Computed values

The (114) surface of scheelite-type BaMoO4 in I41/a was studied in r2SCAN, where its surface energy σ equals 0.53 J/m^2.

Within r2SCAN, the (001) face of CuP₁₅ in P2₁/m is found to have an ionization potential (IP) of 5.65 eV.